First-principles data

Within PET-OMat-S (machine-learned potential), Al2AsBGa3Sb5 [No. 8] is found to have a shear modulus (Hill average) of 31.03 GPa, a Young's modulus (Hill average) of 77.71 GPa, a highest zone-centre vibration of the computed cell of 502.9 cm⁻¹ and an energy of mixing from Ga3Al3AsSb5 and Ga3B3AsSb5 in the P1 structure of 10.44 meV/atom. The As(Se) defect (site 4 of 5) in Hf3SSe5 [No. 156] (with 20% arsenic) was studied in PBEsol (remark: doubtful), where its net spin moment of the cell equals 0.107 μB and its largest spin moment on one atom equals 0.034 μB. Within SCAN, BSnTi2 [No. 194] is found to have a density of states within about 0.4 eV of the Fermi level of 0.350 states/eV per atom. Within LAK, the In(Sn) defect in Cl5KSn2 [No. 140] (with 12.5% indium) is found to have a computed widest gap near the Fermi level of 1.527 eV and a computed gap between filled and empty levels of 1.101 eV. In the lab, ZrCl4 (P2/c) shows a formation enthalpy of -980.5 kJ/mol (single crystal, 298 K). zirconium tetrachloride (ZrCl4) [No. 13] was studied in LDA (remark: doubtful: it includes the strain energy of another functional's geometry), where its energy of formation equals -2.01 eV/atom. A two-dimensional structure of HfSn2Te6 was studied in LDA (remark: doubtful: it includes the strain energy of another functional's geometry), where its energy of formation equals -0.22 eV/atom. Within r2SCAN, B20 nickel monosilicide is found to have a density of states within about 0.4 eV of the Fermi level of 0.328 states/eV per atom. The (110) surface of TiMoSi4 [F222] (8.2 Å film) was studied in r2SCAN, where its work function equals 4.29 eV.